Simulation summary

[DFT-LDA] ordered MoS0.5Se1.5, atomically thin sheet (remark: without LO-TO splitting): top optical phonon = 421 cm⁻¹
[SevenNet-l3i5 (machine-learned potential)] lithium aluminum oxide (space group Cmmm, #65): lowest optical phonon at the zone centre (negative if imaginary) = 103.2 cm⁻¹